DFT results

We ran MACE-MPA-0 (machine-learned potential) on Rb₂SeCl₄I₂ (I4/m, #87) and found that its bulk modulus B_0 is 7 GPa. When Ti₂NbCu (Fm3̄m, #225) is calculated with HSE06 hybrid DFT, the bulk modulus B_0 is 141 GPa. When MgYCu₂ (Fm3̄m, #225) is calculated with HSE06 hybrid DFT, the bulk modulus B_0 is 68 GPa. When Mg₂B₂C (C2/m, #12) is calculated with HSE06 hybrid DFT (remark: doubtful), the bulk modulus B_0 is 77 GPa. When PtCu₂Al (Pmm2, #25) is calculated with PET-OMat-S (machine-learned potential), the bulk modulus B_0 is 156 GPa. When CaTlSbI₄Br₂ (C2, #5) is calculated with PET-MAD-S 1.6 (machine-learned potential), the bulk modulus B_0 is 12 GPa. When ZrSn2SSe5 (P3m1) is calculated with rVV10, the bulk modulus B_0 is 35 GPa. When ordered Sr₀.₅Ca₀.₅AuGa (P3̄m1, #164) is calculated with HSE06 hybrid DFT, the bulk modulus B_0 is 57 GPa. When Au₂In₃Sb (R3m, #160) is calculated with DFT (PBEsol), the bulk modulus B_0 is 76 GPa. We ran DFT (PBEsol) on CdAs2 (I4122) (at 1.5 GPa) and found that its bulk modulus B_0 is 53 GPa. We ran optPBE-vdW on AlSnTe3 (P-31m) and found that its bulk modulus B_0 is 22 GPa. When ZrTi3S8 (P1) is calculated with DFT (PBEsol), the bulk modulus B_0 is 79 GPa. We ran DFT (PBEsol) on HfIrAl (F-43m) and found that its bulk modulus B_0 is 155 GPa. When ordered Rb₂S₀.₅Te₀.₅ (R3̄m, #166) is calculated with PET-OMat-S (machine-learned potential), the bulk modulus B_0 is 13 GPa. We ran DFT (PBEsol) on Hf2Zr2CN3 (P3m1) and found that its bulk modulus B_0 is 259 GPa. When NbPd₂Zn₃ (P4mm, #99) is calculated with MACE-MPA-0 (machine-learned potential), the bulk modulus B_0 is 119 GPa.